amorphous InGaZnO4 capped with amorphous SiO2, Zn atom (bonded to 4 O at 1.94 to 2.05 Å; 0.1 Å into the amorphous InGaZnO4 from the interface) in a stack by PBEsol ΔSCF on HSE06 geometries (remark: atoms' shifts narrowly missed their lab check; one small model of the interface) => core-level shift (CLS) of Zn 2p from its mean binding energy at interior sites of the amorphous InGaZnO4 0.30 eV, ΔE_B(Zn 2p, initial state) relative to the amorphous InGaZnO4 interior mean 0.08 eV, final-state contribution to the Zn 2p core-level shift relative to the mean line inside the amorphous InGaZnO4 0.22 eV
amorphous InGaZnO4, Zn atom (neighbours O at 1.91, 1.92, 1.96 and 2.14 Å; nearest metal In at 3.03 Å), defect-free, quenched sample 1 by r²SCAN ΔSCF (remark: not checked against measurements; a learned potential made the glass) => ΔBE(Zn 2p) relative to the Zn mean in the defect-free film 0.46 eV
In-Ga-Zn oxide (amorphous, 5:1:6 metal atomic ratio), Zn atom (neighbours O at 1.87, 1.97 and 2.03 Å; H at 1.63 Å; nearest metal Zn at 2.60 Å; 1.63 Å from the defect) at an O vacancy holding one H (charge -1; as H on metal; the missing O was bonded to 2 In and 2 Zn; nearest metals Zn at 2.0 Å, Zn at 2.1 Å, In at 2.1 Å, In at 2.3 Å and In at 3.7 Å) by r²SCAN ΔSCF (remark: not checked against measurements; a learned potential made the glass; metals trap two of the electrons, and in HSE06 such forms are almost never as stable as charge +1; includes a lasting rearrangement of the glass; without the cell's charged background, about 0.2 eV higher per unit of positive charge) => ΔBE(Zn 2p) relative to the Zn mean in the defect-free film 0.16 eV
a-In-Zn-O (cation ratio In:Zn = 1:5), Zn atom (with a share of the trapped electrons; neighbours O at 1.95 and 2.00 Å; nearest metal Zn at 2.42 Å; 1.94 Å from the defect) at an O vacancy holding one H (charge -1; as H on metal; the missing O was bonded to 4 Zn; nearest metals Zn at 1.8 Å, Zn at 1.9 Å, Zn at 2.2 Å, Zn at 2.8 Å and Zn at 3.4 Å) by LAK ΔSCF on r²SCAN geometries (remark: not checked against measurements; a learned potential made the glass; it may ionize in a larger cell; metals trap two of the electrons, and in HSE06 such forms are almost never as stable as charge +1; without the cell's charged background, about 0.2 eV higher per unit of positive charge) => ΔBE(Zn 2p) relative to the Zn mean in the defect-free film 0.54 eV
In-Ga-Zn oxide (amorphous, 1:1:2 metal atomic ratio), Zn atom (neighbours O at 1.98, 1.98 and 2.02 Å; H at 1.61 Å; nearest metal Zn at 2.94 Å; 1.61 Å from the defect) at an O vacancy holding one H (charge -1; as H on metal; the missing O was bonded to 1 In, 1 Ga and 2 Zn; nearest metals Zn at 2.1 Å, In at 2.3 Å, Zn at 2.3 Å, Ga at 2.5 Å and Ga at 3.4 Å) by LAK ΔSCF on r²SCAN geometries (remark: not checked against measurements; a learned potential made the glass; metals trap two of the electrons, and in HSE06 such forms are almost never as stable as charge +1; includes a lasting rearrangement of the glass; without the cell's charged background, about 0.2 eV higher per unit of positive charge) => ΔBE(Zn 2p) relative to the Zn mean in the defect-free film 0.42 eV
a-In-Zn-O (cation ratio In:Zn = 1:3), Zn atom (neighbours O at 1.94, 1.96 and 2.03 Å; H at 1.64 Å; nearest metal Zn at 2.79 Å; 1.64 Å from the defect) at an O vacancy holding two H (charge 0; as two H on metals; the missing O was bonded to 2 In and 2 Zn; nearest metals Zn at 1.9 Å, Zn at 2.3 Å, In at 2.4 Å, In at 2.6 Å and Zn at 2.7 Å) by LAK ΔSCF on r²SCAN geometries (remark: not checked against measurements; a learned potential made the glass; includes a lasting rearrangement of the glass) => ΔBE(Zn 2p) relative to the Zn mean in the defect-free film 0.12 eV
amorphous In-Ga-Zn oxide (In:Ga:Zn = 3:1:1), Zn atom (neighbours O at 1.94, 2.01 and 2.05 Å; H at 1.64 Å; nearest metal In at 3.10 Å; 1.64 Å from the defect) at an O vacancy holding one H (charge -1; as H on metal; the missing O was bonded to 2 In and 2 Zn; nearest metals Ga at 1.6 Å, In at 1.6 Å, Zn at 2.1 Å, Ga at 3.2 Å and Zn at 3.4 Å) by LAK ΔSCF on r²SCAN geometries (remark: not checked against measurements; a learned potential made the glass; it may ionize in a larger cell; metals trap two of the electrons, and in HSE06 such forms are almost never as stable as charge +1; without the cell's charged background, about 0.2 eV higher per unit of positive charge) => ΔBE(Zn 2p) relative to the Zn mean in the defect-free film -0.22 eV
In-Ga-Zn oxide (amorphous, 2:1:3 metal atomic ratio), Zn atom (neighbours O at 1.88, 1.91, 1.94 and 2.12 Å; nearest metal Ga at 2.88 Å; 2.39 Å from the defect) at interstitial H (charge +1; as a hydroxyl; nearest metals Zn at 2.4 Å, Zn at 2.4 Å, In at 2.7 Å, In at 2.8 Å and In at 2.8 Å) by r²SCAN ΔSCF (remark: not checked against measurements; a learned potential made the glass; without the cell's charged background, about 0.2 eV higher per unit of positive charge) => ΔBE(Zn 2p) relative to the Zn mean in the defect-free film 0.12 eV
a-In-Zn-O (cation ratio In:Zn = 2:1), Zn atom (neighbours O at 1.91, 1.94, 1.99 and 2.12 Å; nearest metal Zn at 3.03 Å), melt-quench model no. 1, without defects by LAK ΔSCF on r²SCAN geometries (remark: not checked against measurements; a learned potential made the glass) => ΔBE(Zn 2p) relative to the Zn mean in the defect-free film -0.09 eV
In-Ga-Zn oxide (amorphous, 5:1:3 metal atomic ratio), Zn atom (with a share of the trapped electrons; neighbours O at 1.95, 1.98 and 2.11 Å; nearest metal Ga at 2.38 Å; 1.71 Å from the defect) at an O vacancy (charge 0; the missing O was bonded to 2 In, 1 Ga and 1 Zn; nearest metals Ga at 1.7 Å, Zn at 1.7 Å, In at 2.5 Å, In at 3.0 Å and Ga at 3.5 Å) by r²SCAN ΔSCF (remark: not checked against measurements; a learned potential made the glass) => ΔBE(Zn 2p) relative to the Zn mean in the defect-free film -0.15 eV
In-Ga-Zn oxide (amorphous, 2:2:1 metal atomic ratio), Zn atom (neighbours O at 1.94, 1.97, 2.00 and 2.00 Å; nearest metal Ga at 3.05 Å; 2.59 Å from the defect) at interstitial H (charge +1; as a hydroxyl; nearest metals Zn at 2.4 Å, In at 2.4 Å, Zn at 2.6 Å, Ga at 2.7 Å and Zn at 2.9 Å) by LAK ΔSCF on r²SCAN geometries (remark: not checked against measurements; a learned potential made the glass; without the cell's charged background, about 0.2 eV higher per unit of positive charge) => ΔBE(Zn 2p) relative to the Zn mean in the defect-free film 0.28 eV
In-Ga-Zn oxide (amorphous, 1:1:4 metal atomic ratio), Zn atom (with a share of the trapped electrons; neighbours O at 1.92, 1.96 and 1.98 Å; nearest metal Ga at 2.41 Å; 2.19 Å from the defect) at interstitial H (charge -1; as a hydroxyl; nearest metals Zn at 2.2 Å, Zn at 2.4 Å, Zn at 2.4 Å, Ga at 2.6 Å and In at 2.9 Å) by HSE06 ΔSCF on r²SCAN geometries (remark: not checked against measurements; a learned potential made the glass; it may ionize in a larger cell; metals trap two of the electrons, and in HSE06 such forms are almost never as stable as charge +1; without the cell's charged background, about 0.2 eV higher per unit of positive charge) => ΔBE(Zn 2p) relative to the Zn mean in the defect-free film -0.74 eV
In-Ga-Zn oxide (amorphous, 1:3:2 metal atomic ratio), Zn atom (with a share of the trapped electrons; neighbours O at 1.95, 2.08 and 2.08 Å; nearest metal Ga at 2.38 Å; 2.48 Å from the defect) at interstitial H (charge -1; as a hydroxyl; nearest metals Zn at 2.4 Å, Zn at 2.5 Å, Ga at 2.5 Å, Zn at 2.8 Å and In at 3.1 Å) by HSE06 ΔSCF on r²SCAN geometries (remark: not checked against measurements; a learned potential made the glass; metals trap two of the electrons, and in HSE06 such forms are almost never as stable as charge +1; includes a lasting rearrangement of the glass; without the cell's charged background, about 0.2 eV higher per unit of positive charge) => ΔBE(Zn 2p) relative to the Zn mean in the defect-free film 0.09 eV
In-Ga-Zn oxide (amorphous, 2:1:1 metal atomic ratio), Zn atom (neighbours O at 1.91, 2.02, 2.02 and 2.08 Å; nearest metal In at 3.10 Å; 2.41 Å from the defect) at interstitial H (charge +1; as a hydroxyl; nearest metals Zn at 2.4 Å, In at 2.6 Å, Zn at 2.6 Å, Ga at 2.7 Å and In at 2.8 Å) by HSE06 ΔSCF on r²SCAN geometries (remark: not checked against measurements; a learned potential made the glass; includes a lasting rearrangement of the glass; without the cell's charged background, about 0.2 eV higher per unit of positive charge) => ΔBE(Zn 2p) relative to the Zn mean in the defect-free film 0.39 eV
a-In-Zn-O (cation ratio In:Zn = 1:2), Zn atom (with a share of the trapped electrons; neighbours O at 1.92, 1.96 and 2.02 Å; nearest metal In at 2.67 Å; 1.98 Å from the defect) at an O vacancy (charge 0; the missing O was bonded to 2 In and 2 Zn; nearest metals In at 2.0 Å, Zn at 2.0 Å, Zn at 2.1 Å, In at 2.4 Å and Zn at 3.4 Å) by r²SCAN ΔSCF (remark: not checked against measurements; a learned potential made the glass; it may ionize in a larger cell) => ΔBE(Zn 2p) relative to the Zn mean in the defect-free film -0.02 eV
amorphous In-Ga-Zn oxide (In:Ga:Zn = 1:2:1), Zn atom (neighbours O at 1.88, 1.99, 2.05 and 2.10 Å; nearest metal Ga at 2.92 Å; 3.76 Å from the defect) at interstitial H (charge +1; as a hydroxyl; nearest metals Ga at 2.4 Å, Ga at 2.4 Å, Ga at 2.7 Å, Ga at 2.8 Å and Ga at 3.2 Å) by HSE06 ΔSCF on r²SCAN geometries (remark: not checked against measurements; a learned potential made the glass; includes a lasting rearrangement of the glass; without the cell's charged background, about 0.2 eV higher per unit of positive charge) => ΔBE(Zn 2p) relative to the Zn mean in the defect-free film 0.21 eV
amorphous Ga-Zn oxide (Ga:Zn = 1:5), Zn atom (with a share of the trapped electrons; neighbours O at 1.96 and 2.05 Å; nearest metal Zn at 2.41 Å; 4.02 Å from the defect) at interstitial H (charge -1; as a hydroxyl; nearest metals Zn at 2.4 Å, Zn at 2.4 Å, Zn at 2.6 Å, Zn at 2.6 Å and Zn at 2.7 Å) by HSE06 ΔSCF on r²SCAN geometries (remark: not checked against measurements; a learned potential made the glass; metals trap two of the electrons, and in HSE06 such forms are almost never as stable as charge +1; includes a lasting rearrangement of the glass; without the cell's charged background, about 0.2 eV higher per unit of positive charge) => ΔBE(Zn 2p) relative to the Zn mean in the defect-free film 0.09 eV
In-Ga-Zn oxide (amorphous, 4:2:3 metal atomic ratio), Zn atom (with a share of the trapped electrons; neighbours O at 1.95, 1.98 and 2.13 Å; nearest metal In at 2.72 Å; 1.77 Å from the defect) at an O vacancy (charge 0; the missing O was bonded to 3 In and 1 Zn; nearest metals Zn at 1.8 Å, In at 2.1 Å, In at 2.6 Å, In at 2.7 Å and Ga at 3.1 Å) by LAK ΔSCF on r²SCAN geometries (remark: not checked against measurements; a learned potential made the glass) => ΔBE(Zn 2p) relative to the Zn mean in the defect-free film -0.21 eV
a-In-Zn-O (cation ratio In:Zn = 5:1), Zn atom (neighbours O at 1.82, 1.91, 1.99 and 2.25 Å; nearest metal Zn at 2.88 Å; 2.77 Å from the defect) at interstitial H (charge +1; as a hydroxyl; nearest metals Zn at 2.6 Å, In at 2.7 Å, Zn at 2.8 Å, In at 2.9 Å and In at 3.2 Å) by r²SCAN ΔSCF (remark: not checked against measurements; a learned potential made the glass; without the cell's charged background, about 0.2 eV higher per unit of positive charge) => ΔBE(Zn 2p) relative to the Zn mean in the defect-free film 0.57 eV
a-Ga-Zn-O (cation ratio Ga:Zn = 1:2), nearest metal to an H on metal at interstitial H (charge -1) by LAK ΔSCF on r²SCAN geometries (remark: not checked against measurements; a learned potential made the glass; without the cell's charged background, about 0.2 eV higher per unit of positive charge; some sites include a lasting rearrangement of the glass; most sites probably have a lower form) => average Zn 2p binding energy shift for 6 sites occupied by Zn, with respect to the Zn average in the defect-free film -0.05 eV, minimum Zn 2p core-level binding-energy shift over 6 Zn sites (relative to the Zn mean in the defect-free film) -0.42 eV, maximum ΔE_B(Zn 2p) over 6 Zn-occupied sites, referenced to the mean for Zn in the defect-free film 0.51 eV
a-In-Zn-O (cation ratio In:Zn = 1:1), Zn atom (with a share of the trapped electrons; neighbours O at 1.93, 1.94 and 2.04 Å; nearest metal In at 2.82 Å; 1.92 Å from the defect) at an O vacancy (charge 0; the missing O was bonded to 3 In and 1 Zn; nearest metals Zn at 1.9 Å, In at 2.1 Å, In at 2.2 Å, In at 2.7 Å and Zn at 3.3 Å) by LAK ΔSCF on r²SCAN geometries (remark: not checked against measurements; a learned potential made the glass; the structure isn't a minimum in HSE06; it may ionize in a larger cell) => ΔBE(Zn 2p) relative to the Zn mean in the defect-free film -0.26 eV
amorphous InGa3Zn2O8 capped with amorphous HfO2, Zn atom (bonded to 4 O at 1.99 to 2.02 Å; 1.0 Å into the amorphous InGa3Zn2O8 from the interface) in a stack by r²SCAN ΔSCF on HSE06 geometries (remark: atoms' shifts narrowly missed their lab check; one small model of the interface) => core-level shift (CLS) of Zn 2p from its mean binding energy at interior sites of the amorphous InGa3Zn2O8 0.09 eV
amorphous Al2O3 on amorphous InGaZnO4, Zn atom (bonded to 4 O at 1.94 to 2.06 Å; 2.3 Å from the defect's centre; 7.0 Å into the amorphous InGaZnO4 from the interface) at an O vacancy (charge 0; 6.4 Å into the amorphous InGaZnO4 from the interface) in a stack by PBEsol ΔSCF on HSE06 geometries (remark: atoms' shifts narrowly missed their lab check; one small model of the interface) => Zn 2p core-level shift relative to the same atom in the defect-free structure 0.47 eV, Zn 2p initial-state shift referenced to the same atom without the defect 0.66 eV, Zn 2p chemical shift due to final-state effects, relative to the same atom in the defect-free system -0.19 eV
a-Ga-Zn-O (cation ratio Ga:Zn = 1:1), Zn atom (neighbours O at 1.88, 1.94, 1.99 and 2.17 Å; nearest metal Zn at 2.91 Å; 2.65 Å from the defect) at an O vacancy (charge +2; the missing O was bonded to 2 Ga and 1 Zn; nearest metals Zn at 2.7 Å, Ga at 2.7 Å, Ga at 3.1 Å, Zn at 3.7 Å and Ga at 3.8 Å) by r²SCAN ΔSCF (remark: not checked against measurements; a learned potential made the glass; without the cell's charged background, about 0.2 eV higher per unit of positive charge) => ΔBE(Zn 2p) relative to the Zn mean in the defect-free film 0.21 eV
amorphous In-Ga-Zn oxide (In:Ga:Zn = 3:1:2), Zn atom (neighbours O at 2.05, 2.11, 2.18, 2.23 and 2.26 Å; H at 1.80 Å; nearest metal Zn at 2.86 Å; 1.77 Å from the defect) at an O vacancy holding one H (charge +1; as H on metal; the missing O was bonded to 2 In and 2 Zn; nearest metals Zn at 1.8 Å, In at 2.1 Å, In at 2.5 Å, Zn at 2.6 Å and In at 3.1 Å) by r²SCAN ΔSCF (remark: not checked against measurements; a learned potential made the glass; without the cell's charged background, about 0.2 eV higher per unit of positive charge) => ΔBE(Zn 2p) relative to the Zn mean in the defect-free film 0.30 eV
wurtzite zinc(II) oxide [#186], Mo_Zn, charge +4, atom: Zn with 4 O at 1.90 to 2.37 Å, 3.3 Å from the defect by PBEsol ΔSCF on r²SCAN geometries (remark: such values missed their lab check, which had only other elements) => Zn 2p core-electron binding energy shift (ΔCEBE) relative to the pristine lattice 1.95 eV